DFT results

Task: estimate the rev-vdW-DF2 result for NH2/CoSi(100), Co/Si-terminated surface (1.17 nm² cell).
Answer: work function of the adsorbate-covered surface at 6.8 per nm² 2.88 eV and mean Bader partial charge summed over each adsorbate, at 6.8 adsorbates per square nanometer -0.66 e